When the N–Al complex (N_O–Al_Ga) in InGaZnO4 (indium gallium zinc oxide) in P2/m (Ga and Zn ordered in rows, charge +2, spin 1/2, on the O site with 2 Ga and 2 Zn at a mean 1.99 Å, about Cs symmetry, nucleus: O with 1 N at 1.37 Å, 1 Al at 2.04 Å and 1 In at 2.23 Å, 1.37 Å from the atom with the most spin) is calculated with r2SCAN on HSE06 geometries (remark: in a test radical the isotropic part was over 25% off the all-electron value), the a_iso(¹⁷O) is -48.2 MHz and the A_dip(¹⁷O) (A∥ = A_iso + 2A_dip) is -55.8 MHz.
We ran LAK on r2SCAN geometries on SnO2:Hf (P42/mnm, 2.08% of Sn sites, [Hf] = 5.7×10²⁰ cm⁻³) (regularly spaced neutral dopants, constrained to the pristine r2SCAN cell, no SO coupling) (remark: not checked against measurements) and found that its VBM energy of the doped crystal relative to the pristine VBM, after alignment at the host cores is 0.000 eV, its spectral weight PKm(k) of the valence band edge state is 100 %, its Hf character of the VBM is 0.0 %, its doping-induced conduction band edge shift (aligned at the host cores) is 0.074 eV, its CBM spectral weight is 98 % and its hafnium character of the conduction band edge is 0.4 %.